Simulation summary

GB diffusion of O in bcc W (along the Σ5(310)[001] STGB)
functional: DFT (r2SCAN)
remark: this method missed its lab check
energy of the segregated solute minus that at its most stable site in bulk W: -2.74 eV